Calculated properties

According to r2SCAN meta-GGA, Sc3WFe8 (space group #160) has an absolute value of the spin moment μS at the W site (SOC included) of 0.87 μ_B, an absolute value of the spin moment μS at the Fe site (SOC included) of 2.48 μ_B and a total spin magnetic moment with spin-orbit coupling of 14.76 μB per formula unit.
According to r2SCAN+rVV10, La3SnS6 (space group #36) has a plasma frequency of 0.99 eV, a vF,rms of 2.82 ×10⁵ m/s, a ρλ of 156 ×10⁻¹⁶ Ω m², a minimum unscreened plasma frequency of 0.14 eV, a maximum Drude plasma frequency of 1.69 eV and a ρλ along the most favorable axis of 53.7 ×10⁻¹⁶ Ω m².
At the r2SCAN+rVV10 level, ordered Y2Te2.5Se0.5 (space group #12) shows a Fermi-level density of states of 0.059 per eV per atom.
According to r2SCAN+rVV10, C6H24N4O8 (space group #2) has a ΔE(VB1–VB2) of 0.95 eV.
At the r2SCAN + SOC level, C2H12F6N6Zr (space group P-1) shows a magnitude of the valence-band spin splitting of 0.00 meV, a VB spin-splitting coefficient α of 0.00 eV Å, a conduction-band spin splitting of 0.00 meV and a conduction-band spin-splitting coefficient α of 0.00 eV Å.
According to r2SCAN meta-GGA, 119Sn Mössbauer spectroscopy of La2Ir4AlSn3 (space group #115) has a mean isomer shift δ with respect to CaSnO3 or SnO2 of 1.50 mm/s.
According to r2SCAN meta-GGA, LaScAg2Sn2 (space group P3m1) has an electron occupation of the 4d subshell per silver atom of 9.7, an occupied Ag 4d band center relative to the Fermi level of -5.47 eV, an electron occupation of the 5s subshell per tin atom of 1.4, an occupied Sn 5s band center relative to the Fermi level of -7.81 eV, an electron occupation of the 5p subshell per tin atom of 3.3 and an occupied Sn 5p band center relative to the Fermi level of -2.45 eV.
At the r2SCAN+rVV10 shifted to the HSE06 gap level, RbLiNpBr5 (space group C2/c) shows a refractive index extrapolated to infinite wavelength of 1.70, an ε_inf of 2.90, a 589 nm refractive index of 1.73, a birefringence Δn at long wavelengths of 0.033, a birefringence value (Δn) at λ = 589 nm of 0.037 and an Abbe coefficient of 36.